DFT-HSE06 gives a sheet of Ag₂RuBr₆ a computed width of the largest electronic gap close to EF of 1.260 eV and a maximum local spin moment of 1.428 μ_B. DFT-PBEsol gives ScIn₂AlN₄ (112̄0) (R3m) (7.9 Å thick film) a vacuum work function of 4.36 eV.